Computed values

Formula	System	Functional	Isotropic ¹³C hyperfine coupling a [MHz]	Axial ¹³C hyperfine coupling b (A∥ = a + 2b) [MHz]	Net spin on the atom (in its Voronoi cell) [electrons]
diamond (carbon)	As_{C}–Be_{C} center, charge 0, spin 1/2, about C3v symmetry, nucleus: C with 4 C at 1.53 to 1.54 Å, 6.2 Å from the atom with the most spin, mean of 3 alike	PBEsol on HSE06 geometries	4.80	0.98	0.007
4H-silicon carbide	Os_{Si}, 4H polytype, charge +2, spin 1, on the quasi-cubic site of Si, about C3v symmetry, nucleus: C with 4 Si at 1.88 to 1.92 Å, 3.1 Å from the atom with the most spin	DD-PBE0 on HSE06 geometries	-1.52	0.42	-0.004